First-principles data

Formula	Case	Method	Remark	Result
bare Cu(111)	reaction Ru(tmm)(CO)3 → Ru(CO)3* + tmm* (Ru(tmm)(CO)3 = tricarbonyl(trimethylenemethane)ruthenium) at a full inhibitor layer of butylamine (bound by BuNH2 → C4H10N* + ½ H2; 6.1 per nm²), 1.48 nm² cell, gas at 10 Pa	transition-state theory on rev-vdW-DF2//r2SCAN+rVV10	not checked against measurements; a surface atom is drawn up, over an unknown barrier; from a constrained structure, not a true saddle; its electronic state is in doubt; with estimated vibrations	activation energy for reaction out of the adsorbed state from the Arrhenius equation at 250 °C 3.17 eV; log k (base 10, k in s⁻¹) for the surface reaction from the adsorbed state at 250 °C -17.2; log10 of the reaction probability per surface collision at 250 °C -33.5
(Li, V)-codoped w-AlN with Li on 4.17% and V on 4.17% of cation sites	stress-free, one quasi-random Al44Li2V2N48 cell	r2SCAN+rVV10	-	Bader charge of Al (average) 2.50 e; Bader charge of Li (average) 0.87 e; Bader charge of V (average) 2.02 e; Bader charge of N (average) -2.41 e
Sc-substituted rutile TiO2 (8-f.u. supercell, 2 Sc_Ti, 1 oxygen vacancy)	lowest arrangement found, (001) film at 0% biaxial strain, space group Imm2, the ideal rutile cell's axes a ≤ b, single domain at 0 K and fixed strain	r2SCAN+rVV10 with PBEsol's Born charges and ε∞	this method missed its lab check; undoped rutile TiO2 comes out much too soft	min. principal dielectric constant (static) 19.1; principal static dielectric constant ε_2 (ε_1 ≤ ε_2 ≤ ε_3) 39.3; ε_static (largest eigenvalue) 55.7
Zn at the Σ9 (221)[1-10] symmetric tilt grain boundary in bcc Mo	substituting for Mo, 3.36 solute atoms per nm²	LAK + Landauer transport	the same calculation in r2SCAN missed its lab check on pure metals' clean boundaries; may not be converged	increase in resistance-area product over the clean boundary 0.207 fΩ m²; areal resistance 1.15 fΩ m²; mean electron reflection probability 57.0 %; area-normalised Landauer conductance, G/A 0.4949 ×10¹⁵ S/m²